Q: What does RPBE give for a single Hf atom adsorbed on Ta(100) (remark: the same calculation in r2SCAN+rVV10 missed its lab check on barriers)?
A: The Ed (hopping, easiest direction) is 0.578 eV.

Q: What does RPBE give for a single Ti adatom on Pt(111) with both in-plane lattice constants reduced by 3% (remark: not checked against measurements)?
A: The Ed (hopping, easiest direction) is 0.166 eV.

Task: estimate the rev-vdW-DF2 result for an individual silver adatom on the surface of monolayer 1T-ZrS2 (remark: the same calculation in r2SCAN+rVV10 missed its lab check on barriers).
Answer: Ed (hopping, easiest direction) 0.156 eV

Q: What does r2SCAN+rVV10 give for a single Al adatom on Rh(111) under 1.5% of biaxial compression (remark: not checked against measurements; the slab's magnetism may be an artefact)?
A: The Ed (hopping, easiest direction) is 0.193 eV.

Q: What does RPBE give for a single Co adatom on two layers of pseudomorphic Ru on Ir(111) (remark: not checked against measurements; the added element's arrangement is assumed)?
A: The Ed (hopping, easiest direction) is 0.283 eV.

Q: What does PBEsol give for a single Ge adatom on bare wurtzite ZnO(10-10) (remark: the same calculation in r2SCAN+rVV10 missed its lab check on barriers; the adatom is metastable, as it's lower once it enters or rearranges the surface)?
A: The Ed (hopping, easiest direction) is 0.139 eV and the hopping diffusion barrier along the second easiest direction is 1.254 eV.

Task: estimate the r2SCAN+rVV10 result for a single Rh atom adsorbed on Zn(0001) (remark: this method missed its lab check on barriers; the adatom is partly embedded, or the surface buckles under it).
Answer: Ed (hopping, easiest direction) 0.399 eV

Q: What does RPBE give for an Os adatom on bare TaC(100) (remark: the same calculation in r2SCAN+rVV10 missed its lab check on barriers)?
A: The Ed (hopping, easiest direction) is 0.409 eV.

Q: What does r2SCAN+rVV10 give for a single Sn atom adsorbed on Ag(100) (remark: this method missed its lab check on barriers)?
A: The Ed (hopping, easiest direction) is 0.612 eV and the activation energy for adatom exchange with a surface atom is 0.583 eV.

Task: estimate the RPBE result for a single Cr adatom on Ni(100) (remark: the same calculation in r2SCAN+rVV10 missed its lab check on barriers).
Answer: Ed (hopping, easiest direction) 0.424 eV

Q: What does r2SCAN+rVV10 give for a single Os atom adsorbed on W(100) (remark: this method missed its lab check on barriers; the slab's magnetism may be an artefact)?
A: The Ed (hopping, easiest direction) is 1.904 eV, the hopping diffusion barrier along the second easiest direction is 2.052 eV and the activation energy for adatom exchange with a surface atom is 1.813 eV.

Q: What does PBEsol give for a single Mn adatom on Al(111) under 1.5% of biaxial compression (remark: not checked against measurements)?
A: The Ed (hopping, easiest direction) is 0.038 eV.

Task: estimate the HSE06//r2SCAN+rVV10 result for an individual germanium adatom on the surface of monolayer 1T-PtS2 (remark: the same calculation in r2SCAN+rVV10 missed its lab check on barriers).
Answer: Ed (hopping, easiest direction) 0.087 eV

Task: estimate the r2SCAN+rVV10 result for a single Ir adatom on fcc Co(111) (remark: this method missed its lab check on barriers).
Answer: Ed (hopping, easiest direction) 0.030 eV

Task: estimate the r2SCAN+rVV10 result for an individual vanadium adatom on the surface of monolayer 1T-HfS2 (remark: this method missed its lab check on barriers; relaxed in another spin state, of nearly the same energy; may depend on the cell and k-mesh).
Answer: Ed (hopping, easiest direction) 0.751 eV

Q: What does PBEsol give for a single Ag adatom on V(110) (remark: the same calculation in r2SCAN+rVV10 missed its lab check on barriers)?
A: The Ed (hopping, easiest direction) is 0.189 eV.

Q: What does PBEsol give for a single W atom adsorbed on Ti(0001) (remark: the same calculation in r2SCAN+rVV10 missed its lab check on barriers; the program warned about an electronic state; functionals disagree on its spin)?
A: The Ed (hopping, easiest direction) is 0.180 eV and the activation energy for adatom exchange with a surface atom is 0.602 eV.

Q: What does HSE06//r2SCAN+rVV10 give for a single Ti adatom on monolayer MoTe2 (remark: the same calculation in r2SCAN+rVV10 missed its lab check on barriers)?
A: The Ed (hopping, easiest direction) is 0.414 eV.

Q: What does r2SCAN+rVV10 give for a single Os adatom on bare GaN(10-10) (remark: this method missed its lab check on barriers; the adatom is only metastable, as it can enter the surface; the adatom is metastable, as it's lower once it enters or rearranges the surface; it may sink or react before it hops; assumes that the spin changes freely along the path; functionals disagree on its spin)?
A: The Ed (hopping, easiest direction) is 0.571 eV and the hopping diffusion barrier along the second easiest direction is 1.254 eV.

Task: estimate the RPBE result for an adsorbed Y monomer on clean NiSi(010) (Miller indices referred to the Pnma cell with shortest edge b) (remark: the same calculation in r2SCAN+rVV10 missed its lab check on barriers; the adatom is metastable, as it's lower once it enters or rearranges the surface; it may sink or react before it hops; the thin slab distorts; the surface is metastable, as it has a lower form).
Answer: Ed (hopping, easiest direction) 1.233 eV

Q: What does r2SCAN+rVV10 give for a single Pb atom adsorbed on Fe(100) (remark: this method missed its lab check on barriers)?
A: The Ed (hopping, easiest direction) is 0.767 eV and the activation energy for adatom exchange with a surface atom is 1.118 eV.

Q: What does r2SCAN+rVV10 give for a single adatom of Co on Cu(111) with one quarter of its top-layer sites taken by Ir (remark: not checked against measurements; the added element's arrangement is assumed)?
A: The Ed (hopping, easiest direction) is 0.497 eV.

Task: estimate the HSE06//r2SCAN+rVV10 result for a single Mg adatom on monolayer MoSe2 (remark: the same calculation in r2SCAN+rVV10 missed its lab check on barriers).
Answer: Ed (hopping, easiest direction) 0.039 eV

Q: What does RPBE give for a B monomer on the bare WC(0001) surface with W termination (remark: the same calculation in r2SCAN+rVV10 missed its lab check on barriers)?
A: The Ed (hopping, easiest direction) is 0.182 eV.

Q: What does RPBE give for a single Ge adatom on bare TiC(100) (remark: the same calculation in r2SCAN+rVV10 missed its lab check on barriers)?
A: The Ed (hopping, easiest direction) is 0.113 eV.

Q: What does r2SCAN+rVV10 give for a single Os adatom on bare TiN(111), ending in Ti (remark: this method missed its lab check on barriers; the program warned about an electronic state; the slab's magnetism may be an artefact)?
A: The Ed (hopping, easiest direction) is 0.370 eV.

Q: What does rev-vdW-DF2 give for an Al adatom on bare InAs(110) (remark: the same calculation in r2SCAN+rVV10 missed its lab check on barriers; the adatom is metastable, as it's lower once it enters or rearranges the surface)?
A: The Ed (hopping, easiest direction) is 0.361 eV and the hopping diffusion barrier along the second easiest direction is 0.684 eV.

Task: estimate the PBEsol result for an individual nickel adatom on the surface of monolayer 1T-SnS2 (remark: the same calculation in r2SCAN+rVV10 missed its lab check on barriers).
Answer: Ed (hopping, easiest direction) 1.448 eV

Task: estimate the r2SCAN+rVV10 result for a single Si atom adsorbed on Zr(0001) (remark: this method missed its lab check on barriers; the slab's magnetism may be an artefact).
Answer: Ed (hopping, easiest direction) 0.089 eV

Task: estimate the r2SCAN+rVV10 result for a single Ir adatom on Mo(100) (remark: this method missed its lab check on barriers; the slab's magnetism may be an artefact).
Answer: Ed (hopping, easiest direction) 1.284 eV and activation energy for adatom exchange with a surface atom 1.099 eV

Q: What does r2SCAN+rVV10 give for a single adatom of W on Ru(0001) with one quarter of its top-layer sites taken by Sb (remark: not checked against measurements; the adatom is metastable, as it's lower once it enters or rearranges the surface; it may sink or react before it hops; the program warned about an electronic state; the slab's magnetism may be an artefact; the added element's arrangement is assumed)?
A: The Ed (hopping, easiest direction) is 1.350 eV and the activation energy for adatom exchange with a surface atom is 1.007 eV.

Task: estimate the r2SCAN+rVV10 result for a single P adatom on bare NiAl(110) (remark: this method missed its lab check on barriers).
Answer: Ed (hopping, easiest direction) 0.733 eV